Simulation summary

PBE gives Hf2GeO6 (Immm) a calculated smallest valence-to-conduction band gap at the same k-point of 1.181 eV.